Calculated properties

At the B3LYP-D4/C-PCM level, the third transition state in the aqueous cleavage of the In-O bond of In(OH)2(H2O)-OZn(OH)(H2O)2 (a cluster model of an oxide of In, Ga, Zn or Sn, such as IGZO or ITO) by H2O2 (keeping its O-O bond) (3 further explicit waters, etchant at 1 mol/L, a path on which the metal first binds the new group; at this point: In-O breaks) shows a In-O distance (bond to the leaving group) of 3.074 Å and a magnitude of the imaginary frequency of 93 cm-1. According to B3LYP-D4/C-PCM, In(OH)2(H2O)-OGa(OH)2(H2O) in an aqueous medium (before any attack on the bond shown by the dash) has a In-O distance (bond to the leaving group) of 2.148 Å. At the ωB97X-D3(BJ) level, the gas-phase reaction In(CH3O)2Cl + CH3OH → In(CH3O)3 + HCl shows a In-O distance (new bond in the first product) of 1.97 Å, a In-O Mayer bond order (new bond in the first product) of 0.96, a Hirshfeld charge on the In in the first product of 0.81 e, a H-Cl distance (new bond in the second product) of 1.28 Å and a H-Cl Mayer bond order (new bond in the second product) of 0.99.